Simulation summary

The reaction Ru(chd)(CO)2* + H2 → RuH(CO)2(chd·H)* on amorphous SiO2 with 4.1 OH per nm², carrying the product of Ru(chd)(CO)3 → Ru(chd)(CO)2* + CO (1.45 nm² supercell) was studied in HSE06-D3(BJ)//r2SCAN+rVV10 (remark: not checked against measurements; one patch of a glass that a learned potential made; the precursor's own reaction is doubtful; the slab has a lower form), where its Ea from the adsorbed state equals 1.36 eV, its ETS relative to the separated reactants equals 1.34 eV and its reaction energy to the adsorbed products, relative to the separated reactants equals -0.21 eV.
Within r2SCAN+rVV10, the etch step *Ir + *OH + HCl(g) → *Ir-Cl + H2O(g) (HCl turning OH into H2O; once the site has reacted with 1 HCl) on Ir(111), with a quarter layer of O in fcc hollows (2×2) (1.02 nm² cell) (remark: not checked against measurements; no saddle was found) is found to have an activation energy from the initial state of 0.00 eV.
Within RPBE//r2SCAN+rVV10, the reaction MoCp2H2 → MoH(C5H5)2* + H* (MoCp2H2 = bis(cyclopentadienyl)dihydridomolybdenum) on bare molybdenum(110) (1.12 nm² supercell) (remark: r2SCAN+rVV10 missed its lab check on barriers; a lower path may exist; the adsorbed molecule has a nearly broken bond; the saddle may be that of another motion) is found to have an Ea from the adsorbed state of 0.28 eV.
The etch step (*Si)2(*SiH)Si(OH) + HCl(g) → (*Si)(*SiH)SiCl(OH) + *SiH (HCl breaking the Si-Si back bond) on half-OH, half-H terminated Si(100)-(2×1) surface (one of each per dimer, every OH on the same side of the row) (1.18 nm² surface cell) was studied in RPBE//r2SCAN+rVV10 (remark: r2SCAN+rVV10 missed its lab check on barriers; a lower path may exist), where its intrinsic activation energy (relative to the adsorbed reactant) equals 2.38 eV, its transition state energy with respect to the separated reactants equals 2.31 eV and its reverse activation energy equals 2.16 eV.
Within r2SCAN+rVV10, the reaction AsH3(g) → AsH2* + H* (dissociative adsorption) at the two atoms of one dimer (bare Ge and bare Ge) on clean Ge(001)-2×1 at an in-plane strain of −1.5% (2.48 nm² surface cell) (remark: this method missed its lab check on barriers) is found to have an activation barrier from the adsorbed state of 0.73 eV, an ETS relative to separated reactants of -0.09 eV and a reverse activation energy of 1.65 eV.
The reaction Cl* + H* → HCl(g) (recombinative desorption) at two neighbouring atoms of a step's edge (Ge-Cl and Ge-H) on otherwise H-covered Si(001)-2×1 with unrebonded SB steps (4.73 nm² cell) was studied in r2SCAN+rVV10 (remark: this method missed its lab check on barriers; a spin crossing wasn't calculated; a state with two lone dangling bonds may have a lower, spin-polarized form; the saddle may be that of another motion), where its activation energy equals 2.25 eV and its barrier for the back reaction of the adsorbed products equals 0.09 eV.
Within optB88-vdW//r2SCAN+rVV10, the reaction SiMe3(OMe) → C4H11OSi* + H* (by C-H scission; SiMe3(OMe) = methoxytrimethylsilane) on bare tungsten(110) (1.13 nm² supercell) (remark: r2SCAN+rVV10 missed its lab check on barriers) is found to have an Ea from the adsorbed state of 0.43 eV and an ETS relative to the separated reactants of -0.45 eV.
Within r2SCAN+rVV10, the reaction Cl* + H* → HCl(g) (recombinative desorption) at two bonded surface atoms (Ga-Cl and N-H) on otherwise adsorbate-free GaN(10-10) surface (1.32 nm² surface cell) (remark: this method missed its lab check on barriers; no saddle was found) is found to have an activation energy of 3.18 eV.